Simulation summary

According to r²SCAN, an O atom (bonded to 2 In and 2 Zn; 2.76 Å from the defect) at interstitial H (charge -1; as a hydroxyl; nearest metals In at 2.5 Å, Zn at 2.7 Å, In at 2.7 Å, In at 2.8 Å and Zn at 3.1 Å) in amorphous In-Ga-Zn oxide (In:Ga:Zn = 3:1:1) (remark: such values missed their lab check; a learned potential made the glass; it may ionize in a larger cell; metals trap two of the electrons, and in HSE06 such forms are almost never as stable as charge +1) has a quadrupole coupling C_Q of ¹⁷O of 1.87 MHz and a field-gradient asymmetry η of 0.83.

According to r²SCAN, an O atom (bonded to 1 In, 2 Ga and 1 Zn; 3.69 Å from the defect) at an O vacancy (charge 0; the missing O was bonded to 1 Ga and 2 Zn; nearest metals Zn at 1.4 Å, Zn at 1.6 Å, Ga at 1.6 Å, Zn at 3.5 Å and Ga at 3.6 Å) in amorphous InGaZnO4 of low density (5.24 g/cm³) (remark: such values missed their lab check; a learned potential made the glass) has a quadrupole coupling C_Q of ¹⁷O of 3.85 MHz and a field-gradient asymmetry η of 0.59.